Within vdW-DF-C09, FeCr2S2Se2 (C2/m) is found to have a calculated E_gap of 0.0 eV.
Sn3S2Se4 (#12) was studied in PBE+D3(BJ), where its calculated E_gap equals 0.6 eV.
Within DFT (LDA), AlIn5N6 (#8) is found to have a calculated E_gap of 0.2 eV.
hafnium germanate (HfGeO4) (#125) was studied in HSE03, where its calculated E_gap equals 5.4 eV.
Cr5P4I4 (#156) (+3% biaxial strain in the (0001) plane) was studied in hybrid DFT (HSE06), where its calculated E_gap equals 0.0 eV.
Within SCAN, cubic BaTiO3 (Pm-3m) is found to have a calculated E_gap of 2.1 eV. Measurements on BaTiO3 (Pm-3m) find a band gap of 3.41 eV (thermal gap from high-temperature equilibrium conductivity (above 600 C), conductivity minimum vs PO2).
Within GLLB-SC, GaInO3 (#148) is found to have a calculated E_gap of 3.3 eV. Measurements on GaInO3 (β-Ga2O3 type, C2/m) find a band gap of 3.3 eV (approximate).
Within HSEsol, In2VPO8 (Amm2) (+3.6% biaxial strain in the (001) plane, other dimensions held) is found to have a calculated E_gap of 4.2 eV.
Within DFT-PBEsol, hexagonal trirubidium antimonide (-1.5% uniaxial strain along [1-100]) (remark: doubtful: the gap is so narrow that the bands may be crossed or inverted) is found to have a calculated E_gap of 0.1 eV. In experiments on Rb3Sb (cubic), the band gap is 1.0 eV (p-type photocathode).
Within DFT-PBEsol, Ni6PtMn (#225) (+2.25% uniaxial strain along [001], other dimensions held) is found to have a calculated E_gap of 0.0 eV.
Within MS2, Ga2NP (#156) is found to have a calculated E_gap of 0.0 eV.
Within DFT (r2SCAN), PdCu2O4 (I41/a) is found to have a calculated E_gap of 0.0 eV.